First-principles data

With PBEsol, we obtain for Co10Pd5Ni in Pm (+2% uniaxial strain along [001]) an electronic DOS in a window of about ±0.4 eV centered on the Fermi energy of 0.976 states/eV per atom, a spin polarisation of the electronic states near the Fermi level of -67.72 %, a maximum spin magnetic moment on a single atom of 1.877 μ_B, a strain energy of 4.514 meV per atom and a stress along the uniaxial loading direction (positive for tension) of 5.982 GPa. With r²SCAN, we obtain for Hf$_3$Ta$_2$S$_6$Se$_4$ in P3m1 (+2.4% biaxial strain in the (0001) plane, other dimensions held) an electronic DOS in a window of about ±0.4 eV centered on the Fermi energy of 0.300 states/eV per atom. Calculations on zirconium niobium oxide (Zr$_3$Nb$_2$O$_{10}$) in C2/m (-0.8% uniaxial strain along [100]) with PBEsol (remark: doubtful: the average over energy may be far from the value at the Fermi level itself, and can even change the other way) yield an electronic DOS in a window of about ±0.4 eV centered on the Fermi energy of 0.484 states/eV per atom. With PBE, we obtain for manganese tin nitride (MnSnN$_2$) in C2/m (+2.4% biaxial strain in the (010) plane, other dimensions held) (remark: doubtful) an electronic DOS in a window of about ±0.4 eV centered on the Fermi energy of 0.082 states/eV per atom. Calculations on ordered Sn$_{0.5}$Ge$_{0.5}$Se$_2$ in P-3m1 with PBE+D3 yield an electronic DOS in a window of about ±0.4 eV centered on the Fermi energy of 0.286 states/eV per atom. With PBEsol, we obtain for CaMg14Nb in P-6m2 (+1.6% biaxial strain in the (0001) plane) an electronic DOS in a window of about ±0.4 eV centered on the Fermi energy of 0.615 states/eV per atom, a strain energy of 3.262 meV per atom and a mean in-plane stress σ$_∥$ (positive = tensile) of 1.395 GPa. Calculations on intermetallic RhCu$_3$Al$_8$ in C2 with PBEsol yield an electronic DOS in a window of about ±0.4 eV centered on the Fermi energy of 0.360 states/eV per atom. Calculations on indium gold oxide (InAu$_3$O$_2$) in Pmma with optB88-vdW (remark: doubtful: it relaxed to a cell whose proportions differ from the given one's by over 8%) yield an electronic DOS in a window of about ±0.4 eV centered on the Fermi energy of 0.213 states/eV per atom. With RPBE, we obtain for La2PbSnS6 in P21/c an electronic DOS in a window of about ±0.4 eV centered on the Fermi energy of 0.204 states/eV per atom. Calculations on SnSiGe8C2 in Cm (-0.8% biaxial strain in the (010) plane) with r2SCAN+rVV10 yield an electronic DOS in a window of about ±0.4 eV centered on the Fermi energy of 0.077 states/eV per atom. With PBEsol, we obtain for thorium boride (ThB$_{12}$) in Fm-3m an electronic DOS in a window of about ±0.4 eV centered on the Fermi energy of 0.129 states/eV per atom, an arithmetic mean of the Voigt and Reuss shear moduli of 212.7 GPa, a VRH-averaged elastic modulus E of 491.8 GPa, a C11 of 476.1 GPa, a C12 of 119.3 GPa and a C44 of 239.2 GPa. Calculations on TaW$_3$S$_6$Te$_2$ in P-6m2 (+3% biaxial strain in the (0001) plane) with PBE+D3(BJ) (remark: doubtful) yield an electronic DOS in a window of about ±0.4 eV centered on the Fermi energy of 0.251 states/eV per atom. With vdW-DF-cx, we obtain for TiMo2VTe8 in Pm (-3.6% biaxial strain in the (001) plane, other dimensions held) an electronic DOS in a window of about ±0.4 eV centered on the Fermi energy of 0.479 states/eV per atom. With revPBE, we obtain for strontium niobium ruthenium oxide (Sr$_3$NbRu$_2$O$_9$) in Cmmm an electronic DOS in a window of about ±0.4 eV centered on the Fermi energy of 0.353 states/eV per atom, a spin polarisation of the electronic states near the Fermi level of -40.93 % and a maximum spin magnetic moment on a single atom of 1.023 μ_B. Calculations on CdMnSe2 in R-3m (+1.5% uniaxial strain along [0001]) with PBEsol yield an electronic DOS in a window of about ±0.4 eV centered on the Fermi energy of 0.151 states/eV per atom, a maximum spin magnetic moment on a single atom of 4.630 μ_B, a strain energy of 1.249 meV per atom and a stress along the uniaxial loading direction (positive for tension) of 1.164 GPa. Calculations on Ti3MoS8 in P-6m2 with GFN1-xTB (tight binding) (remark: doubtful: it relaxed to a cell whose proportions differ from the given one's by over 8%) yield an electronic DOS in a window of about ±0.4 eV centered on the Fermi energy of 0.521 states/eV per atom.